formula	case	method	remark	energy change of the surface reaction, each species adsorbed on its own [eV]
reaction Ru(EtCp)(dmpd)* + H* → Ru(EtCp)* + Hdmpd* on Ru(10-11)	Hdmpd: 2,4-dimethyl-1,3-pentadiene, dmpd: 2,4-dimethylpentadienyl	RPBE//rev-vdW-DF2	this method puts whole depositions too far uphill	-2.71
Mo(OH)F4* dissociation into MoF4* and OH* on Mo(110)	-	RPBE//rev-vdW-DF2	this method puts whole depositions too far uphill	-0.48